Calculated properties

Within rVV10, a Sb$_{Se}$ center (3-fold site) in PbCdSe$_2$ in R3m, No. 160 (1 in 14) is found to have a substitution energy of 1.93 eV.
A Ti$_{Al}$ center in D03 triiron aluminide (1 in 8) was studied in r²SCAN (remark: doubtful), where its substitution energy equals -0.16 eV.
As substituting for Ge (site 2 of 8) in SnSiGe2 in P3m1 (1 in 24) was studied in PBEsol, where its substitution energy equals 0.24 eV.
Within SCAN+rVV10, a Lu$_{Mo}$ center in 2H-molybdenum(IV) telluride in P6$_3$/mmc, No. 194 (1 in 8) (remark: doubtful: it includes the strain energy of another functional's geometry) is found to have a substitution energy of -0.12 eV.
Within rVV10, Sc substituting for Zr in ZrGeSSe3 in Cmc21 (1 in 6) is found to have a substitution energy of 0.30 eV.
A Bi$_{Sc}$ center (next to 3 Sb, 2 Sc and 3 Te) in Sc$_{10}$Sb$_3$Te$_3$ in P$\bar{6}$2m, No. 189 (1 in 20) was studied in HSE06, where its substitution energy equals 1.94 eV.
Within r²SCAN, a La$_{Yb}$ center in ytterbium dibromide (YbBr$_2$) in Pbcn, No. 60 (1 in 8) (remark: doubtful: a missing or small moment may come from starting with too little spin, or none) is found to have a substitution energy of 1.44 eV.
A Gd$_{Th}$ center in ThRh$_4$B$_4$ in P4$_2$/nmc, No. 137 (1 in 4) was studied in HSE06, where its substitution energy equals 0.36 eV.
A P$_{Te}$ center in Co$_2$PtTe$_4$ in I4$_1$/amd, No. 141 (1 in 16) was studied in PBEsol, where its substitution energy equals 0.23 eV.
Within HSE06, a Sn$_{Ga}$ center in BaRh$_2$GaAs in I4mm, No. 107 (1 in 5) is found to have a substitution energy of 0.50 eV.
Ge substituting for Si in Y2PtSi3 in P6/mmm (1 in 12) was studied in vdW-DF3-opt2 (remark: doubtful: it includes the strain energy of another functional's geometry), where its substitution energy equals 0.26 eV.
Within r²SCAN, a Mn$_{Nb}$ center in NbW$_3$Mo$_2$C$_3$ in P3m1, No. 156 (1 in 4) is found to have a substitution energy of 1.89 eV.
Within r2SCAN+rVV10, a Na$_{Cd}$ center in Pb$_3$CdS$_2$Te$_2$ in Pm, No. 6 (1 in 4) (remark: doubtful) is found to have a substitution energy of -0.98 eV.
A Sb$_{Pb}$ center in LiGaPb$_2$O$_6$ in P$\bar{3}$1m, No. 162 (1 in 6) was studied in PBEsol, where its substitution energy equals -3.34 eV.
Within PBEsol, a Si$_{As}$ center (site 2 of 3) in In$_5$AlN$_3$As$_3$ in Cm, No. 8 (1 in 9) is found to have a substitution energy of 1.23 eV.
Within r2SCAN+D3(BJ), a Mg$_{Na}$ center (6-fold site) in Fr$_2$Na$_3$I$_5$ in C2/m, No. 12 (1 in 9) (remark: doubtful: it includes the strain energy of another functional's geometry) is found to have a substitution energy of 2.54 eV.
Within PBEsol, a Ge$_{As}$ center in BaTiAs$_2$O$_8$ in C2/m, No. 12 (1 in 8) (remark: doubtful: two programs disagree under PBEsol) is found to have a substitution energy of 1.16 eV.
Gd substituting for Sc in rock-salt ScS in Fm-3m (1 in 16) was studied in HSE06 (remark: doubtful: it includes the strain energy of another functional's geometry), where its substitution energy equals 0.06 eV.
A Mn$_{Ru}$ center in CsCl-type TiRu (1 in 16) was studied in SevenNet-0 (machine-learned potential), where its substitution energy equals 0.92 eV.
Pb substituting for Si (site 6 of 9) in Ge5Si9C2 in Cm (1 in 27) was studied in PBEsol, where its substitution energy equals 1.61 eV.
Within HSE06, a P$_{O}$ center (site 3 of 4) in Ba$_4$Zr$_3$O$_{10}$ in I4/mmm, No. 139 (1 in 20) (remark: doubtful: it includes the strain energy of another functional's geometry) is found to have a substitution energy of 5.93 eV.
Within HSE06, Rh substituting for Ca in scheelite-type CaMoO4 in I41/a (1 in 8) is found to have a substitution energy of 7.70 eV.
A La$_{Mg}$ center in ordered Mg$_{0.4}$Cd$_{0.2}$Zn$_{0.4}$O in I$\bar{4}$m2, No. 119 (1 in 10) was studied in PET-OMat-S (machine-learned potential), where its substitution energy equals -1.25 eV.
Ag substituting for Pd in PdNiGa in P4/nmm (1 in 8) was studied in PET-OMat-S (machine-learned potential), where its substitution energy equals 0.80 eV.
Within SevenNet-l3i5+D3(BJ) (machine-learned potential), an O$_{N}$ center (site 1 of 2) in calcium silicon nitride (CaSiN$_2$) in Pna2$_1$, No. 33 (1 in 16) is found to have a substitution energy of -1.70 eV.
Within PET-OMat-S (machine-learned potential), a Si$_{As}$ center in CeNiAs in P$\bar{6}$m2, No. 187 (1 in 8) is found to have a substitution energy of 0.75 eV.
A Sb$_{Sn}$ center (next to 6 S) in Sn$_3$PtS$_7$Se in Cm, No. 8 (1 in 6) was studied in PET-OMat-S (machine-learned potential), where its substitution energy equals 1.03 eV.
An As$_{Si}$ center in TiRuSi in Pnma, No. 62 (1 in 8) was studied in r2SCAN+rVV10 (remark: doubtful: it includes the strain energy of another functional's geometry), where its substitution energy equals 0.11 eV.
A Mo$_{Si}$ center in hexagonal chromium disilicide (1 in 18) was studied in PBEsol, where its substitution energy equals 2.86 eV.
A Mn$_{Ru}$ center (site 3 of 3) in Ru$_5$NiAl$_6$ in P4/mmm, No. 123 (1 in 20) was studied in r²SCAN, where its substitution energy equals 0.43 eV.
A Se$_{Te}$ center in ordered Mg$_{0.5}$Cd$_{0.5}$S$_{0.75}$Te$_{0.25}$ in P3m1, No. 156 (1 in 4) was studied in vdW-DF-cx (remark: doubtful: it includes the strain energy of another functional's geometry), where its substitution energy equals -0.74 eV.
Within PBEsol, a Te$_{Sn}$ center in distrontium stannate (Sr$_2$SnO$_4$) in P4$_2$/ncm, No. 138 (1 in 4) is found to have a substitution energy of 2.83 eV.